Simulation summary

LDA run on tetragonal Al₄AsSb₃ in P-4m2 finished: hole mass (harmonic mean over directions) = 0.191 m_e
LDA run on trigonal LaYCN₂O₂ in P3m1, at p = 10 GPa finished: volume = 13.6 Å³ per atom
r²SCAN+D3(BJ) run on orthorhombic antimony triselenide, +2% strain along the [001] axis, no transverse cell relaxation finished: energy relative to the unstrained cell = 1.327 meV/atom, uniaxial stress, positive in tension = 0.724 GPa
LDA run on Sc3GaO in Pm-3m, on the lattice of Sc3AlO (remark: without LO-TO splitting) finished: top optical phonon = 526 cm⁻¹